Q: What does DFT (r2SCAN) give for BaPdS2 (space group Cmcm)?
A: The E_f is -1.4 eV per atom.

Q: What does DFT (r2SCAN) give for In3Si23 (space group Pm-3n)?
A: The E_f is 0.1 eV per atom.

Task: estimate the DFT (PBEsol) result for m-lanthanum orthoniobate.
Answer: E_f -3.2 eV per atom

Q: What does hybrid DFT (HSE06) give for ScCrV3MoO9 (space group P-3)?
A: The E_f is -2.6 eV per atom.

Q: What does HSE06+D3 give for B15PN16 (space group P-3m1)?
A: The E_f is -1.2 eV per atom.

Q: What does DFT (r2SCAN) give for trigonal LiV2CS2 (space group P-3m1)?
A: The E_f is -1.0 eV per atom.

Task: estimate the DFT (r2SCAN) result for Ca7La16BeSn8O48 (space group P1).
Answer: E_f -3.1 eV per atom

Q: What does DFT (r2SCAN) give for monoclinic Ir3Pd13Sb16 (space group P2/m)?
A: The E_f is -0.4 eV per atom.

Task: estimate the r²SCAN+U result for monoclinic MnVO4 (space group C2/c).
Answer: E_f -2.2 eV per atom

Q: What does r²SCAN+rVV10 give for tetragonal Ca2Sn5Te8 (space group P4/mmm)?
A: The E_f is -0.6 eV per atom.

Task: estimate the DFT (r2SCAN) result for rhombohedral Ba3Mo2O6N2 (space group R-3m).
Answer: E_f -2.4 eV per atom

Task: estimate the DFT (r2SCAN) result for Fr3WAsSe3 (space group Pnma).
Answer: E_f -0.9 eV per atom

Task: estimate the DFT (r2SCAN) result for MgBe3Se4 (space group P-4m2).
Answer: E_f -1.0 eV per atom

Task: estimate the DFT (r2SCAN) result for hexagonal Ni3SiBi2 (space group P6_3/mmc).
Answer: E_f -0.2 eV per atom

Task: estimate the DFT (r2SCAN) result for Ti9Pt7N2 (space group Pm-3m) (no spin).
Answer: E_f -1.1 eV per atom

Q: What does r²SCAN+rVV10 give for rhombohedral RbScTe2 (space group R-3m) (no spin)?
A: The E_f is -1.5 eV per atom.

Q: What does DFT (PBEsol) give for triclinic KAlSi3O8 (space group P-1)?
A: The E_f is -2.9 eV per atom.
In the lab, it shows a formation enthalpy of -3968.1 kJ/mol (microcline, 298 K).

Q: What does DFT (r2SCAN) give for KCuHfSe3 (space group Pnma)?
A: The E_f is -1.3 eV per atom.

Q: What does DFT (r2SCAN) give for tetragonal NaLa2Y11N13 (space group P4/mmm)?
A: The E_f is -1.8 eV per atom.

Task: estimate the hybrid DFT (HSE06) result for Ag4Zn7Al4GeTe16 (space group P-4).
Answer: E_f -0.5 eV per atom

Task: estimate the r²SCAN+rVV10 result for tetragonal HfSn2O4 (space group P4_2/mbc).
Answer: E_f -2.4 eV per atom

Task: estimate the DFT (r2SCAN) result for monoclinic Na2ZnGeO4 (space group Pc).
Answer: E_f -1.9 eV per atom

Q: What does hybrid DFT (HSE06) give for tetragonal K2NbO3F (space group I4mm)?
A: The E_f is -2.7 eV per atom.

Q: What does DFT (r2SCAN) give for tetragonal WGe (space group P4/mmm)?
A: The E_f is 0.1 eV per atom.